Computed values

Q: What does mBEEF give for a (010)-oriented surface of VCr (Cmmm) (4.1 Å thick film)?
A: The work function φ is 4.80 eV.

Task: estimate the HSE12 result for a (10-10)-oriented surface of MgSc2Hf (R-3m) (3.7 Å thick film) (remark: doubtful: a label or description may not fit the structure that was computed).
Answer: density of states within about 0.2 eV of the Fermi energy 1.188 states/eV per atom

Q: What does r²SCAN give for a (001)-oriented surface of Y4RhNi (C2/c) (10.1 Å thick film)?
A: The work function φ is 2.94 eV.

Q: What does BEEF-vdW give for the point defect Ge_Si (site 2 of 3) in La2Pt3NiSi4 (C222) (1 out of 12)?
A: The density of states within about 0.4 eV of the Fermi energy is 0.555 states/eV per atom.

Q: What does rVV10 give for the neutral point defect Ba_i in BaYAgS2Se (Cmcm) (relative to the pure elements, supercell of 36 atoms) (remark: doubtful: it includes the strain energy of another functional's geometry)?
A: The ΔEf is 1.92 eV.

Task: estimate the r²SCAN result for the point defect Br_Te (site 4 of 5) in ordered Mg0.2Cd0.2Zn0.6Te (Imm2) (10% Br substitution).
Answer: lattice constant a 4.458 angstrom, b lattice parameter 4.455 angstrom, average nearest-neighbor distance at the 4-coordinate dopant site 2.733 angstrom and relative change in mean atomic volume 0.865 %

Q: What does LAK give for TaNbGa (Fmm2)?
A: The density of states within about 0.4 eV of the Fermi energy is 0.761 states/eV per atom.

Q: What does LDA give for Zn3Mo2O9 (P2_1/m)?
A: The calculated widest gap in the density of states around EF is 2.932 eV and the calculated HOMO-LUMO gap is 2.932 eV.